Computed values

InGaPAs (R3m) by PET-MAD-S 1.6 (machine-learned potential) => lowest ω_opt(Γ) (< 0 if imaginary) 60.18 cm-1
lambda-lanthanum borate, at a pressure of 6 GPa by DFT (r2SCAN) => lowest ω_opt(Γ) (< 0 if imaginary) 109.2 cm-1
Pb2TiZrO6 (P4/mmm) by SevenNet-0 (machine-learned potential) => lowest ω_opt(Γ) (< 0 if imaginary) -280.8 cm-1
K2Bi4S7 (C2/c) by PET-OMAD-S (machine-learned potential) => lowest ω_opt(Γ) (< 0 if imaginary) 24.13 cm-1
LiPSe2 (P4/mmm) by WC => lowest ω_opt(Γ) (< 0 if imaginary) -334.4 cm-1
InCoTeSe (P3m1) by PET-OMat-S (machine-learned potential) => lowest ω_opt(Γ) (< 0 if imaginary) 42.25 cm-1
Sn6S5Se (P-3m1) by MACE-MPA-0 (machine-learned potential) => lowest ω_opt(Γ) (< 0 if imaginary) -30.76 cm-1
6H-cadmium iodide (P-3m1), biaxially strained by +3% in the (0001) plane, cell otherwise fixed by PBE+D3(BJ) => lowest ω_opt(Γ) (< 0 if imaginary) 10.73 cm-1
GaCdInO4 (R3m) by DFT (r2SCAN) => lowest ω_opt(Γ) (< 0 if imaginary) 66.43 cm-1
Al4AsSb3 (P-4m2) by DFT (PBE) => lowest ω_opt(Γ) (< 0 if imaginary) 58.67 cm-1
ordered Sn0.25Si0.25Ge0.5 (I-42d), under uniaxial strain of +1% in the [001] direction by GFN1-xTB (tight binding) => lowest ω_opt(Γ) (< 0 if imaginary) 42.28 cm-1
tin dioxide (P42/nmc) by DFT (PBE) => lowest ω_opt(Γ) (< 0 if imaginary) 81.55 cm-1
NbSiC2 (P3m1) by PET-OMat-S (machine-learned potential) => lowest ω_opt(Γ) (< 0 if imaginary) 65.72 cm-1
cadmium chloride, two-dimensional crystal, in-plane uniaxial ε = +3%, ⊥ shortest lattice translation, other dimensions kept constant by SevenNet-0+D3(BJ) (machine-learned potential) => lowest ω_opt(Γ) (< 0 if imaginary) 108.9 cm-1
Pt3PdSi4 (Pm) by PET-OMat-S (machine-learned potential) => lowest ω_opt(Γ) (< 0 if imaginary) 10.77 cm-1
Hg4SSe2Te (Cm) by Stillinger-Weber (force field) => lowest ω_opt(Γ) (< 0 if imaginary) 43.41 cm-1
Mg4AlNbO8 (I-4) by DFT (PBE) => lowest ω_opt(Γ) (< 0 if imaginary) 114.1 cm-1, average high-frequency dielectric constant 3.123
Mo4S4Se3Te (P3m1) by GFN1-xTB (tight binding) (remark: doubtful: it relaxed to a cell whose proportions differ from the given one's by over 8%) => lowest ω_opt(Γ) (< 0 if imaginary) 11.45 cm-1
B2 PtAl (Pm-3m), +0.75% biaxial strain in the (001) plane by MEAM (force field) => lowest ω_opt(Γ) (< 0 if imaginary) 348.2 cm-1
LaH2F (P6/mmm) by SevenNet-0 (machine-learned potential) => lowest ω_opt(Γ) (< 0 if imaginary) 54.11 cm-1
L10 PdZn (P4/mmm) by DFT (PBEsol) => lowest ω_opt(Γ) (< 0 if imaginary) 179.2 cm-1
GaAl5P3As3 (P3m1) by PET-OMat-S (machine-learned potential) => lowest ω_opt(Γ) (< 0 if imaginary) 48.84 cm-1
TlGaPAs (Pmm2), under uniaxial strain of +2% in the [001] direction by DFT (PBEsol) => lowest ω_opt(Γ) (< 0 if imaginary) 48.47 cm-1
ordered Cd0.5Zn0.5O (P3m1), (0001)-plane biaxial strain: -2.4% by DFT (PBE) => lowest ω_opt(Γ) (< 0 if imaginary) 63.78 cm-1
ordered Hg0.25Zn0.75Te (Cm) by Stillinger-Weber (force field) => lowest ω_opt(Γ) (< 0 if imaginary) 48.46 cm-1
orthorhombic tridymite (silica) (C2221), (001)-plane biaxial strain: -2% by DFT (PBE) => lowest ω_opt(Γ) (< 0 if imaginary) 39.12 cm-1
InSc4N5 (I4/m) by r²SCAN+D3(BJ)-ATM => lowest ω_opt(Γ) (< 0 if imaginary) 173.2 cm-1, average high-frequency dielectric constant 8.701
TaNbP2O10 (Pm) by PET-OMat-S+D3(BJ) (machine-learned potential) => lowest ω_opt(Γ) (< 0 if imaginary) 58.81 cm-1
ordered Ge0.75Si0.25 (P-4m2), under uniaxial strain of +1.5% in the [100] direction by DFT (PBE) => lowest ω_opt(Γ) (< 0 if imaginary) 86.37 cm-1
LuMgAlC2 (P-4m2) by PET-OMAD-S (machine-learned potential) => lowest ω_opt(Γ) (< 0 if imaginary) 133.7 cm-1
wurtzite gallium phosphide by DFT (PBEsol) => lowest ω_opt(Γ) (< 0 if imaginary) 73.53 cm-1
zinc-blende InAs (F-43m), -1.2% biaxial strain in the (111) plane by CHGNet 0.3.0 (machine-learned potential) => lowest ω_opt(Γ) (< 0 if imaginary) 120.6 cm-1